First-principles data

When a Ga dangling bond (backed by two As and one O) with added H near the interface of Al2O3 on cation-terminated In0.5Ga0.5As(001) (within In₀.₅Ga₀.₅As at 0.3 Å from interface 2, formed by Al₂O₃ and the lower In₀.₅Ga₀.₅As(001) surface ending in a cation plane) is calculated with r²SCAN (remark: one site in one model; a lower structure may be missing; not checked against measurements), the binding energy (positive if bound) relative to interstitial H 7.3 Å into the In0.5Ga0.5As (Fermi level at the VBM of In0.5Ga0.5As) is 0.66 eV, the binding energy (positive if bound) relative to interstitial H 7.3 Å into the In0.5Ga0.5As (Fermi level at mid-gap of In0.5Ga0.5As) is 0.85 eV and the binding energy (positive if bound) relative to interstitial H 7.3 Å into the In0.5Ga0.5As (Fermi level at the CBM of In0.5Ga0.5As) is 1.04 eV.